{"formula": "amorphous germanium-arsenic-antimony-tellurium (14 at.% Ge, 8 at.% As, 14 at.% Sb and 64 at.% Te)", "xc": "r2SCAN+rVV10", "remark": "a learned potential made the glass", "high-frequency dielectric constant": 21.3, "static dielectric constant ε_0": 51.2}
{"formula": "a-(Zr0.74Hf0.2Si0.06)O2", "xc": "r2SCAN+rVV10", "remark": "a learned potential made the glass", "high-frequency dielectric constant": 4.51, "static dielectric constant ε_0": 21.4}
{"formula": "a-(Ta0.86Nb0.14)2O5", "xc": "r2SCAN+rVV10", "remark": "a learned potential made the glass", "high-frequency dielectric constant": 4.46, "static dielectric constant ε_0": 23.1}
{"formula": "a-B0.536N0.464:H (31 at.% H, density 2.405 g/cm³)", "xc": "r2SCAN+rVV10", "remark": "a learned potential made the glass; the glass is under strong stress", "high-frequency dielectric constant": 4.74, "static dielectric constant ε_0": 7.81}
{"formula": "amorphous arsenic-selenium (12 at.% As and 88 at.% Se)", "xc": "r2SCAN+rVV10", "remark": "a learned potential made the glass", "high-frequency dielectric constant": 7.51, "static dielectric constant ε_0": 9.59}
{"formula": "amorphous arsenic-selenium (18 at.% As and 82 at.% Se)", "xc": "r2SCAN+rVV10", "remark": "a learned potential made the glass", "high-frequency dielectric constant": 7.94, "static dielectric constant ε_0": 10.5}
{"formula": "amorphous Al55Sc35Si10 oxide", "xc": "r2SCAN+rVV10", "remark": "a learned potential made the glass", "high-frequency dielectric constant": 3.19, "static dielectric constant ε_0": 11.0}
{"formula": "amorphous gallium-arsenic-selenium (19 at.% Ga, 36 at.% As and 45 at.% Se)", "xc": "r2SCAN+rVV10", "remark": "a learned potential made the glass", "high-frequency dielectric constant": 8.81, "static dielectric constant ε_0": 13.6}
{"formula": "amorphous Mg-doped In2O3 (8 cation % Mg)", "xc": "r2SCAN+rVV10", "remark": "a learned potential made the glass", "high-frequency dielectric constant": 4.49, "static dielectric constant ε_0": 17.1}
{"formula": "a-Hf33.2Lu3.5Si2.3O30.5N30.5", "xc": "r2SCAN+rVV10", "remark": "a learned potential made the glass", "high-frequency dielectric constant": 5.75, "static dielectric constant ε_0": 23.1}
{"formula": "amorphous Si62Al38 oxynitride with 50% N", "xc": "r2SCAN+rVV10", "remark": "a learned potential made the glass", "high-frequency dielectric constant": 3.33, "static dielectric constant ε_0": 8.19}
{"formula": "a-Ta-Nb-Ti-Ga-O (cation ratio Ta:Nb:Ti:Ga = 33:30:25:12)", "xc": "r2SCAN+rVV10", "remark": "a learned potential made the glass", "high-frequency dielectric constant": 4.40, "static dielectric constant ε_0": 19.2}
{"formula": "amorphous Zn50Hf25Mg25 oxide", "xc": "r2SCAN+rVV10", "remark": "a learned potential made the glass", "high-frequency dielectric constant": 3.84, "static dielectric constant ε_0": 14.1}
{"formula": "a-Zn-Al-Ga-O (cation ratio Zn:Al:Ga = 40:31:29)", "xc": "r2SCAN+rVV10", "remark": "a learned potential made the glass", "high-frequency dielectric constant": 3.34, "static dielectric constant ε_0": 10.4}
{"formula": "amorphous arsenic-selenium (41 at.% As and 59 at.% Se)", "xc": "r2SCAN+rVV10", "remark": "a learned potential made the glass", "high-frequency dielectric constant": 8.51, "static dielectric constant ε_0": 12.7}
{"formula": "amorphous Si15Ge12Se73", "xc": "r2SCAN+rVV10", "remark": "a learned potential made the glass", "high-frequency dielectric constant": 5.60, "static dielectric constant ε_0": 7.37}
{"formula": "amorphous Hf67Lu18Ta9La6 oxide", "xc": "r2SCAN+rVV10", "remark": "a learned potential made the glass", "high-frequency dielectric constant": 4.30, "static dielectric constant ε_0": 20.8}
{"formula": "amorphous Si63Ba37 oxynitride with 51% N", "xc": "r2SCAN+rVV10", "remark": "a learned potential made the glass", "high-frequency dielectric constant": 3.46, "static dielectric constant ε_0": 11.8}
{"formula": "a-Hf-Al-Zr-O (cation ratio Hf:Al:Zr = 67:27:6)", "xc": "r2SCAN+rVV10", "remark": "a learned potential made the glass", "high-frequency dielectric constant": 4.08, "static dielectric constant ε_0": 22.5}
{"formula": "a-Al-P-B-O (cation ratio Al:P:B = 49:30:21)", "xc": "r2SCAN+rVV10", "remark": "a learned potential made the glass", "high-frequency dielectric constant": 2.36, "static dielectric constant ε_0": 5.30}
{"formula": "a-Zr-Si-Sr-O (cation ratio Zr:Si:Sr = 60:27:13)", "xc": "r2SCAN+rVV10", "remark": "a learned potential made the glass", "high-frequency dielectric constant": 3.74, "static dielectric constant ε_0": 15.7}
{"formula": "amorphous Hf56Nb44 oxide", "xc": "r2SCAN+rVV10", "remark": "a learned potential made the glass", "high-frequency dielectric constant": 4.45, "static dielectric constant ε_0": 19.6}
{"formula": "a-Si30.4Y8.9Al3O16.2N41.6", "xc": "r2SCAN+rVV10", "remark": "a learned potential made the glass", "high-frequency dielectric constant": 4.03, "static dielectric constant ε_0": 11.5}
{"formula": "a-(Si0.42Hf0.32Ge0.26)O2", "xc": "r2SCAN+rVV10", "remark": "a learned potential made the glass; the cells have voids", "high-frequency dielectric constant": 2.85, "static dielectric constant ε_0": 7.25}